First-principles data

[transition-state theory on ωB97M-V//r2SCAN+rVV10] a-SiO2 with a surface OH coverage of 4.1 per nm², reaction O-H* + SiMe3(NHSiMe3) → O-SiMe3* + SiMe3(NH2) (SiMe3(NHSiMe3) = hexamethyldisilazane), A = 1.45 nm², P = 10 Pa (remark: r2SCAN+rVV10 missed its lab check on sticking probabilities; one patch of a glass that a learned potential made; the reference surface relaxed to a lower form; the slab has a lower form): Arrhenius activation energy of the reaction from the adsorbed state (250 °C) = 0.56 eV, log10 of the rate constant of the reaction from the adsorbed state in s⁻¹ (250 °C) = 6.0, log10 of the reverse rate constant in s⁻¹ (250 °C) = 2.8, log10 of the reaction probability per collision (250 °C) = -3.2